At the DFT-HSE06 level, the monoclinic Sr2ScZrO6 (010) surface (space group P2_1/c, #14) (8.7 Å thick) (remark: doubtful: it includes the strain energy of another functional's geometry) shows a surface energy per unit area of 1.0 J m⁻². At the DFT-PBEsol level, the orthorhombic Ba3SiI2 (010) surface (space group Fddd, #70) (10.4 Å thick) shows an ionization potential (IP) of 2.6 eV.